DFT results

DFT (PBEsol) gives Pt₂Ni₃Sn₄ (P3m1) a volume of 17.2 Å³/atom. MACE-MPA-0 (machine-learned potential) predicts that Cr7Si (I4/mmm) has a bulk modulus of 212 GPa. r2SCAN meta-GGA gives BaZn2Si2O7 (Cmcm) (+3% shear strain between [100] and [001]) a mean distance to the nearest neighbour of 1.761 Å, a shortest distance from Zn to its first shell of neighbours of 1.944 Å and a longest distance from Zn to its first shell of neighbours of 1.988 Å. HISS gives Ir₇Ni₂ (P3̄1m) a calculated band gap of 0.00 eV. HSE06 hybrid DFT predicts that MnRhCoGe (F4̄3m) has a density of states within about 0.2 eV of the Fermi level of 0.284 states/eV per atom, a spin polarisation near the Fermi level of 27.59 %, a shear modulus (Hill average) of 76.60 GPa, a Young's modulus (Hill average) of 198.4 GPa, an elastic constant C11 of 225.7 GPa and an elastic constant C12 of 128.8 GPa. rVV10 predicts that C₆H₁₁NSe₅ (P1) has a volume of 12.7 Å³/atom. rev-vdW-DF2 gives VSnS₃Se (Pm) a volume of 21.4 Å³/atom. HSE06+D3 predicts that C₂₀H₁₃Br₂N (P1̄) (remark: doubtful: two programs disagree under rVV10) has a hole mass (harmonic mean over directions) of 9.038 m_e. DFT (PBEsol) predicts that NaZnBiSb (I4/mmm) has a volume of 26.5 Å³/atom. OFR2 predicts that SrCaAu₂Ga₂ (P3̄m1) (-2% uniaxial strain along [0001]) (remark: doubtful: the k-mesh, or the interpolation on it, may be too coarse) has a density of states within about 0.2 eV of the Fermi level of 0.541 states/eV per atom. optB88-vdW predicts that Ag₂B₂S₃Se (P1) (P1 order with 42% unlike pairs) (remark: doubtful: it includes the strain energy of another functional's geometry) has an energy of formation of -0.34 eV/atom. DFT (PBEsol) gives Ba₃GeO₄ (P4/mmm) an energy of formation of -2.11 eV/atom. HSE06 hybrid DFT gives WTi₃S₇Te (Pm) a density of states within about 0.4 eV of the Fermi level of 0.246 states/eV per atom. MS2 predicts that ZrRuFeSn (F4̄3m) (on the lattice of ZrRuFeGe) has a net moment of 0.00 μB/atom. DFT-LDA gives TlHBr₂ (I4/mcm) a volume of 24.7 Å³/atom. OFR2 gives Ti3Ru4Ni2Al3 (P3m1) a density of states within about 0.4 eV of the Fermi level of 0.517 states/eV per atom. HSE06 hybrid DFT predicts that Sc₂TeSe (Cm) has a calculated band gap of 0.00 eV. PET-OMat-S (machine-learned potential) predicts that TiTaIrNi₅ (Pmm2) (-1.5% biaxial strain in the (010) plane) has an energy relative to the unstrained cell of 6.364 meV/atom and a mean in-plane stress, positive in tension of -5.582 GPa. In experiments on unstrained CdS (P63mc), the electron mass is 0.2 m_e (at Γ). r²SCAN+SOC gives CdS (cadmium(II) sulfide) (I4̄m2) (on the lattice of MnS) a mean electron mass of 0.17 m_e. DFT (PBEsol) predicts that BiIn2FeO6 (R3) (remark: not the ground state) has a shear modulus (Hill average) of 51.95 GPa, a Young's modulus (Hill average) of 140.4 GPa, an elastic constant C11 of 259.9 GPa, an elastic constant C12 of 147.8 GPa, an elastic constant C13 of 114.2 GPa and an elastic constant C33 of 180.9 GPa. rev-vdW-DF2 predicts that Sr₂SnI₆ (R3̄m) (at 2 GPa) has a calculated smallest direct gap of 1.974 eV. HSE06 hybrid DFT gives CoSb₃Se₃S₅ (Cm) (remark: doubtful: it includes the strain energy of another functional's geometry) an energy of formation of -0.14 eV/atom. DFT (PBEsol) predicts that PtNi7 (P-6m2) (-1.2% biaxial strain in the (0001) plane) has a density of states within about 0.2 eV of the Fermi level of 1.814 states/eV per atom, a spin polarisation near the Fermi level of -78.14 %, a largest spin moment on one atom of 0.722 μB, an energy relative to the unstrained cell of 4.263 meV/atom and a mean in-plane stress, positive in tension of -5.694 GPa. mBJ+SOC gives Rb3PoF (Pm-3m) a hole mass (harmonic mean over directions) of 0.706 m_e. SevenNet-0 (machine-learned potential) gives Co₃As (Pm3̄n) (remark: without LO-TO splitting) a top optical phonon of 303 cm-1. PET-OMAD-S (machine-learned potential) predicts that Ca2PdCuP2 (P-6m2) (-1% biaxial strain in the (0001) plane) has an energy relative to the unstrained cell of 2.867 meV/atom and a mean in-plane stress, positive in tension of -2.481 GPa. LDA (VWN) gives USiS (P4/nmm) (+1.6% biaxial strain in the (001) plane) a density of states within about 0.2 eV of the Fermi level of 1.755 states/eV per atom, a spin polarisation near the Fermi level of 62.21 % and a largest spin moment on one atom of 1.410 μB. r2SCAN meta-GGA gives Cd3SbBr3 (Pm) a calculated band gap of 1.04 eV. HSE06 hybrid DFT predicts that PdWS₂Se₂ (P3̄m1) has a calculated band gap of 0.00 eV. MACE-MPA-0 (machine-learned potential) gives W₂CoPt (Pmmm) a volume of 14.4 Å³/atom. PET-OMat-S (machine-learned potential) gives CoNi₃Cu₂ (P3m1) an elastic constant C44 of 63.99 GPa, a Poisson's ratio (Hill average) of 0.308, a longitudinal speed of sound in a polycrystal of 5.619 km/s, a transverse speed of sound in a polycrystal of 2.957 km/s and an elastic Debye temperature of 441.7 K. DFT (PBEsol) gives Fe₇Sn (I4/mmm) (-3% uniaxial strain along [001]) a net moment of 1.95 μB/atom.